First-principles data

formula & space group & case & functional & conduction band minimum below the vacuum level [eV] \\
\hline
(01-12)-oriented RhNiF6 surface & R-3 & top layer half a layer of F, then 2 F and NiRh, from the bulk band edges & HSE06 hybrid DFT & 7.83 \\